Simulation summary

Calculations on the reaction Ru(dmpd)* + H2 → RuH(dmpd)* + H* (with that H on an atom that held the fragment) on methylated amorphous SiO2 (a model of SiOCH), with 2.8 Si-CH3 and 1.4 OH per nm², carrying the product of O-H* + Ru(dmpd)2 → O-Ru(dmpd)* + Hdmpd (A = 1.45 nm², P = 10 Pa) with transition-state theory on ωB97M-V//r2SCAN+rVV10 (remark: not checked against measurements; one patch of a glass that a learned potential made; the precursor's own reaction is doubtful; the slab may have a lower form) yield a base-10 logarithm of the unimolecular rate constant from the adsorbed state in s⁻¹ at 250 °C of 3.0. Calculations on the reaction MoO2Cl2 → MoOCl2* + O* at a full inhibitor layer of butanethiol (bound by BuSH → C4H9S* + ½ H2; 7.0 per nm²), less one molecule per cell, on clean Rh(111) (A = 0.99 nm², P = 10 Pa) with transition-state theory on rev-vdW-DF2//r2SCAN+rVV10 (remark: not checked against measurements; an unconfirmed saddle; its electronic state is in doubt; r2SCAN+rVV10's magnetism here may be an artefact; the reference layer relaxed to a lower form; with estimated vibrations) yield a base-10 logarithm of the unimolecular rate constant from the adsorbed state in s⁻¹ at 400 °C of -2.2. With transition-state theory on ωB97M-V//r2SCAN+rVV10, we obtain for the reaction O-H* + HfCp(NMe2)3 → O-Hf(NMe2)3* + CpH (HfCp(NMe2)3 = (cyclopentadienyl)tris(dimethylamido)hafnium) on hydroxylated hexagonal La2O3(0001), with 10.0 OH per nm² (1.20 nm² cell, gas at 10 Pa) (remark: r2SCAN+rVV10 missed its lab check on sticking probabilities; a lower path may exist; includes a rearrangement of the surface; other bonds change too; the slab has a lower form; the surface has many forms, and lower ones may exist; with estimated vibrations) a base-10 logarithm of the unimolecular rate constant from the adsorbed state in s⁻¹ at 250 °C of 6.9. Calculations on the reaction Mo(NtBu)2(NMe2)2 → Mo(NtBu)(NMe2)2* + NtBu* (Mo(NtBu)2(NMe2)2 = bis(tert-butylimido)bis(dimethylamido)molybdenum) at a full inhibitor layer of aniline (bound by aniline → C6H6N* + ½ H2; 2.7 per nm²) on clean W(110) (A = 1.48 nm², P = 10 Pa) with transition-state theory on optB88-vdW//r2SCAN+rVV10 (remark: not checked against measurements; from a constrained structure, not a true saddle; with estimated vibrations) yield a base-10 logarithm of the unimolecular rate constant from the adsorbed state in s⁻¹ at 250 °C of -38.5. With transition-state theory on rev-vdW-DF2//r2SCAN+rVV10, we obtain for the reaction CoCp(CO)2 → Co(C5H5)(CO)* + CO* (CoCp(CO)2 = dicarbonyl(cyclopentadienyl)cobalt) at a full inhibitor layer of butanethiol (bound by BuSH → C4H9S* + ½ H2; 6.1 per nm²), less one molecule per cell, on clean Cu(111) (A = 1.48 nm², P = 10 Pa) (remark: not checked against measurements; the top may be a constrained point on the way into the layer; with estimated vibrations) a base-10 logarithm of the unimolecular rate constant from the adsorbed state in s⁻¹ at 250 °C of -4.6. Calculations on the reaction O-H* + CoCp(CO)2 → O-Co(CO)2* + CpH (CoCp(CO)2 = dicarbonyl(cyclopentadienyl)cobalt) on a-HfO2 slab with 6.7 surface OH per nm² (A = 1.19 nm², P = 10 Pa) with transition-state theory on rev-vdW-DF2//r2SCAN+rVV10 (remark: this method missed its lab check on sticking probabilities; one patch of a glass that a learned potential made; other bonds change too; the saddle may be that of another motion; with estimated vibrations) yield a base-10 logarithm of the unimolecular rate constant from the adsorbed state in s⁻¹ at 250 °C of -4.1. Calculations on the reaction [C4H9S]* + Al(iBu)3 → iBu* + [C4H9S]Al(iBu)2 (Al(iBu)3 = triisobutylaluminium) at a full inhibitor layer of butanethiol (bound by BuSH → C4H9S* + ½ H2; 5.7 per nm²) on clean Ru(0001) (A = 1.57 nm², P = 10 Pa) with transition-state theory on rev-vdW-DF2//r2SCAN+rVV10 (remark: not checked against measurements; a surface atom is drawn up, over an unknown barrier; an inhibitor lifts off the surface, over an unknown barrier; from a constrained structure, not a true saddle; with estimated vibrations) yield a base-10 logarithm of the unimolecular rate constant from the adsorbed state in s⁻¹ at 250 °C of -38.1. Calculations on the reaction [C2H6N]* + Ru(EtCp)2 → EtCp* + [C2H6N]Ru(EtCp) (Ru(EtCp)2 = bis(ethylcyclopentadienyl)ruthenium) at a full inhibitor layer of (dimethylamino)trimethylsilane (bound by SiMe3(NMe2) → SiC3H9* + C2H6N*; 1.1 per nm²) on molybdenum (110) surface with an ordered (2×1) oxygen adlayer in three-fold hollows at half-monolayer coverage (A = 1.82 nm², P = 10 Pa) with transition-state theory on optB88-vdW//r2SCAN+rVV10 (remark: not checked against measurements; a structure isn't fully relaxed; from a constrained structure, not a true saddle; the products lie above the transition state; with estimated vibrations) yield a base-10 logarithm of the unimolecular rate constant from the adsorbed state in s⁻¹ at 250 °C of -15.5.